Computed values

HfPt2 [Cmcm] (on the lattice of TaPt2) was studied in r2SCAN, where its mean nearest-neighbour distance equals 2.704 angstrom and its average Hf-site bond length (10 nearest neighbors) equals 2.788 angstrom.